DFT results

When Ni_{i} in GaAl3P4 (P-43m) (an ordered alloy) is calculated with DD-RSH-CAM, the nearest-neighbour Ni–P distance, charge state +2 is 2.38 angstrom and the nearest-neighbour Ni–P distance, charge state +1 is 2.37 angstrom.